{"compound": "FeNiAs4", "space_group": "P2/m, No. 10", "method": "DFT (r2SCAN)", "atomic volume [Å³ per atom]": 16}